{"compound": "Sn3Ti3ZrHf2", "space_group": "Amm2, No. 38", "method": "PBEsol+DMFT", "largest lasting magnetic moment of any d shell in the paramagnetic regime [Bohr magnetons]": 0.173, "largest instantaneous d-shell magnetic moment [Bohr magnetons]": 1.671, "mass enhancement m*/m": 1.153}
{"compound": "MnCo2Ge", "space_group": "Fm-3m", "system": "Sn substituting for Mn, 1 in 8", "method": "PBEsol+DMFT", "largest lasting magnetic moment of any d shell in the paramagnetic regime [Bohr magnetons]": 3.398, "largest instantaneous d-shell magnetic moment [Bohr magnetons]": 3.578}
{"compound": "RuFeSi", "space_group": "Cmcm", "system": "Co substituting for Fe, 8.33% Co", "method": "PBEsol+DMFT", "largest lasting magnetic moment of any d shell in the paramagnetic regime [Bohr magnetons]": 1.263, "largest instantaneous d-shell magnetic moment [Bohr magnetons]": 2.044}
{"compound": "WRh2O6", "space_group": "P42/mnm, No. 136", "method": "PBEsol+DMFT", "largest lasting magnetic moment of any d shell in the paramagnetic regime [Bohr magnetons]": 0.000, "largest instantaneous d-shell magnetic moment [Bohr magnetons]": 1.064}
{"compound": "NbCoAs", "space_group": "Pnma", "system": "(010) surface, 5.6 Å film", "method": "PBEsol+DMFT", "largest lasting magnetic moment of any d shell in the paramagnetic regime [Bohr magnetons]": 0.301, "largest instantaneous d-shell magnetic moment [Bohr magnetons]": 1.768, "mass enhancement m*/m": 1.407}
{"compound": "melanothallite (Cu2OCl2)", "method": "PBEsol+DMFT", "largest lasting magnetic moment of any d shell in the paramagnetic regime [Bohr magnetons]": 0.829, "largest instantaneous d-shell magnetic moment [Bohr magnetons]": 0.922}
{"compound": "Ni2YLa2B2N3(100) slab", "space_group": "I4/mmm, No. 139", "system": "d_slab = 3.6 Å", "method": "PBEsol+DMFT", "largest lasting magnetic moment of any d shell in the paramagnetic regime [Bohr magnetons]": 0.005, "largest instantaneous d-shell magnetic moment [Bohr magnetons]": 0.705, "mass enhancement m*/m": 1.008}
{"compound": "CrCo3", "space_group": "P63/mmc", "method": "PBEsol+DMFT", "largest lasting magnetic moment of any d shell in the paramagnetic regime [Bohr magnetons]": 0.266, "largest instantaneous d-shell magnetic moment [Bohr magnetons]": 2.056}
{"compound": "ZnTa2Ti2(010) slab", "space_group": "Fmmm, No. 69", "system": "d_slab = 4.3 Å", "method": "PBEsol+DMFT", "largest lasting magnetic moment of any d shell in the paramagnetic regime [Bohr magnetons]": 0.355, "largest instantaneous d-shell magnetic moment [Bohr magnetons]": 1.720, "mass enhancement m*/m": 1.242}
{"compound": "Sn2Ga3CoLa3", "space_group": "P-62m, No. 189", "method": "PBEsol+DMFT", "largest lasting magnetic moment of any d shell in the paramagnetic regime [Bohr magnetons]": 0.333, "largest instantaneous d-shell magnetic moment [Bohr magnetons]": 1.494, "mass enhancement m*/m": 1.254}
{"compound": "Sn2Co", "space_group": "I4/mcm, No. 140", "system": "Sb_Sn, 25% Sb substitution", "method": "PBEsol+DMFT", "largest lasting magnetic moment of any d shell in the paramagnetic regime [Bohr magnetons]": 0.176, "largest instantaneous d-shell magnetic moment [Bohr magnetons]": 1.380}
{"compound": "L12 PtNi3", "space_group": "Pm-3m", "system": "W substituting for Pt, 1 in 8", "method": "PBEsol+DMFT", "largest lasting magnetic moment of any d shell in the paramagnetic regime [Bohr magnetons]": 0.289, "largest instantaneous d-shell magnetic moment [Bohr magnetons]": 1.053}
{"compound": "Ti2CO", "space_group": "P4/mmm, No. 123", "method": "PBEsol+DMFT", "largest lasting magnetic moment of any d shell in the paramagnetic regime [Bohr magnetons]": 0.155, "largest instantaneous d-shell magnetic moment [Bohr magnetons]": 1.511, "mass enhancement m*/m": 1.240}
{"compound": "AuMnY2C", "space_group": "P4/mmm, No. 123", "system": "B_C, on 1 of 6 sublattice sites", "method": "PBEsol+DMFT", "largest lasting magnetic moment of any d shell in the paramagnetic regime [Bohr magnetons]": 2.946, "largest instantaneous d-shell magnetic moment [Bohr magnetons]": 3.243}
{"compound": "AlMnWMo", "space_group": "F-43m, No. 216", "method": "PBEsol+DMFT", "largest lasting magnetic moment of any d shell in the paramagnetic regime [Bohr magnetons]": 2.115, "largest instantaneous d-shell magnetic moment [Bohr magnetons]": 2.767}
{"compound": "VBaS3", "space_group": "Cmc21, No. 36", "method": "PBEsol+DMFT", "largest lasting magnetic moment of any d shell in the paramagnetic regime [Bohr magnetons]": 0.693, "largest instantaneous d-shell magnetic moment [Bohr magnetons]": 1.836, "mass enhancement m*/m": 1.659}